RuNiPt$_6$Rh$_4$ (No. 2); DFT-PBEsol; volume: 14.0 Å3/atom